DFT results

formula & system & functional & remark & result \\
\hline
reaction Ru(EtCp)(dmpd)* → Ru(EtCp)* + dmpd* on Ru(0001) precovered with 1.3 (EtCp) per nm² & 1.59 nm² cell, dmpd: 2,4-dimethylpentadienyl & optB88-vdW//rev-vdW-DF2 & the same calculation in rev-vdW-DF2 missed its lab check on clean surfaces' barriers; only an estimate, as no saddle converged & barrier height from the adsorbed reactant to the transition state 2.18 eV; apparent activation energy relative to the gas-phase reactant 0.88 eV \\
H-transfer step from adsorbed CH$_{3}$C(CH$_{3}$)OH to the Mo(110) surface, CH$_{3}$C(CH$_{3}$)OH* → CH$_{3}$C(CH$_{3}$)O* + H* & - & rev-vdW-DF2 & this method missed its lab check & barrier height from the adsorbed reactant to the transition state 0.55 eV \\
the reaction CH3CHC(O)CHCCC* → CH2CHC(O)CHCCC* + H* on Ir(211) & - & optB88-vdW//rev-vdW-DF2 & the same calculation in rev-vdW-DF2 missed its lab check & barrier height from the adsorbed reactant to the transition state 0.63 eV \\
decomposition of surface-bound SiHOC(CH$_{3}$)(CHC(CH$_{3}$)(O)) to adsorbed acetylacetonate and adsorbed SiH on rhodium (111) & acac: acetylacetonate & optB88-vdW//rev-vdW-DF2 & the same calculation in rev-vdW-DF2 missed its lab check; the saddle has no imaginary mode on a rigid slab & barrier height from the adsorbed reactant to the transition state 0.75 eV \\